First-principles data

Q: What does r²SCAN+rVV10 give for Fd-3m ZrW2(110) on F-43m TbNiSb(110)?
A: The shortest distance across is 2.28 Å and the interface dipole is 0.54 eV.